Cd4Co (I4/m), +0.75% biaxial strain in the (001) plane by DFT (PBEsol) (remark: without LO-TO splitting) → highest-frequency Γ mode without LO–TO splitting 205 1/cm
VSn$_{2}$S$_{6}$ (R$\bar{3}$) by HSE06+D3(BJ) → average volume per atom 20 A^3/atom
HgZnO$_{2}$ (C222) by hybrid DFT (HSE06) → calculated bandgap 0.3 eV
SiGe (P3m1), +3% biaxial strain in the (0001) plane by DFT (PBEsol) → calculated bandgap 0.0 eV; vs observed: Si0.5Ge0.5 (alloy, amorphous): optical gap = 1.43 eV (film, hydrogenated a-Si,Ge:H, about 50 at.% Ge, magnetron sputtered, Tauc plot)
MnGa (Cmcm) by DFT (PBEsol) (remark: without LO-TO splitting) → highest-frequency Γ mode without LO–TO splitting 296 1/cm
La$_{6}$LuScO$_{2}$ (Fm$\bar{3}$m), -0.5% biaxial strain in the (001) plane by HISS+SOC → average volume per atom 28 A^3/atom
Li$_{2}$SnPbSe$_{3}$ (Cm) by TPSS → average volume per atom 25 A^3/atom
Mg3CdSSeTe2 (Cm), under an applied pressure of 1 GPa by DFT (PBEsol) → static dielectric constant ε$_{0}$ 8
S (sulfur) (Cmcm), at 8 GPa by rVV10 → calculated minimum direct energy gap 0.653 eV
LaIrH$_{6}$ (R$\bar{3}$m), -2.4% biaxial strain in the (11-20) plane by vdW-DF-cx → average volume per atom 9 A^3/atom
WMoSe2S2 (P1) by HSE06+D3(BJ) → ΔH$_{f}$ -0.9 eV atom⁻¹
FeSi-type ruthenium monosilicide by DFT (r2SCAN) → average volume per atom 13 A^3/atom